Within B3LYP-D4/C-PCM, the intermediate of wet-chemical oxidation of the Si-Si bond of the Si cluster model Si(SiH<sub>3</sub>)(OH)<sub>2</sub>-SiH<sub>3</sub> by aqueous H<sub>2</sub>O<sub>2</sub> (4 further explicit waters, etchant at 1 mol/L, multistep oxidation; at this point: adduct) is found to have a length of the Si–Si bond to the leaving group of 2.370 Å.
Within B3LYP-D4/C-PCM, the intermediate in the aqueous cleavage of the Si-Si bond of Si(SiH3)(OH)2-SiH3 (a cluster model of silicon) by HF (1 further explicit water, etchant at 1 mol/L, associative path; at this point: adduct) is found to have a length of the Si–Si bond to the leaving group of 2.352 Å, a new Si–F bond length of 1.780 Å and an entering group–reaction centre–leaving group bond angle of 87 deg.
Within B3LYP-D4/C-PCM, the first intermediate in the aqueous cleavage of the Si-Si bond of SiF3-SiH2PH2 (a cluster model of phosphorus-doped silicon) by HF2⁻ (3 further explicit waters, etchant at 1 mol/L, associative path; at this point: adduct) is found to have a length of the Si–Si bond to the leaving group of 2.341 Å.
the second transition state in the aqueous cleavage of the Si-Si bond of Si(SiH<sub>3</sub>)F<sub>2</sub>-SiH<sub>3</sub> (a cluster model of silicon) by HF<sub>2</sub>⁻ (4 further explicit waters, etchant at 1 mol/L, associative path; at this point: Si-F forms and H transfer) was studied in B3LYP-D4/C-PCM, where its length of the Si–Si bond to the leaving group equals 2.377 Å, its magnitude of the imaginary frequency ν‡ equals 198 cm⁻¹, its d(Si–F) of the forming bond equals 2.295 Å and its forming bond–leaving group bond angle equals 178 deg.
Within B3LYP-D4/C-PCM, the TS3 structure for aqueous HF<sub>2</sub>⁻ cleavage of the Si-Si bond of the silicon cluster model Si(SiH<sub>3</sub>)(OH)<sub>2</sub>-SiH<sub>3</sub> (6 further explicit waters, etchant at 1 mol/L, associative path; at this point: H transfer) is found to have a length of the Si–Si bond to the leaving group of 4.228 Å and a magnitude of the imaginary frequency ν‡ of 769 cm⁻¹.
the first transition state in the aqueous oxidation of the Si-Si bond of Si(OH)3-SiH2PH2 (a cluster model of phosphorus-doped silicon) by peracetic acid (3 further explicit waters, etchant at 1 mol/L, multistep oxidation; at this point: Si-O forms and H transfer) was studied in B3LYP-D4/C-PCM, where its length of the Si–Si bond to the leaving group equals 2.338 Å, its magnitude of the imaginary frequency ν‡ equals 49 cm⁻¹, its d(Si–O) of the forming bond equals 2.135 Å and its forming bond–leaving group bond angle equals 82 deg.
Within B3LYP-D4/C-PCM, the second intermediate in the aqueous cleavage of the Si-Si bond of SiF3-Si(SiH3)(GeH3)2 (a cluster model of SiGe) by OH⁻ (3 further explicit waters, etchant at 1 mol/L, associative path; at this point: with the bond broken and a new group on the center) is found to have a length of the Si–Si bond to the leaving group of 4.202 Å, a new Si–O bond length of 1.581 Å and an entering group–reaction centre–leaving group bond angle of 78 deg.
the first transition state in the aqueous cleavage of the Si-Si bond of SiH3-SiH3 (a cluster model of silicon) by F⁻ (4 further explicit waters, etchant at 1 mol/L, associative path; at this point: Si-F forms) was studied in B3LYP-D4/C-PCM, where its length of the Si–Si bond to the leaving group equals 2.341 Å, its magnitude of the imaginary frequency ν‡ equals 93 cm⁻¹, its d(Si–F) of the forming bond equals 2.265 Å and its forming bond–leaving group bond angle equals 84 deg.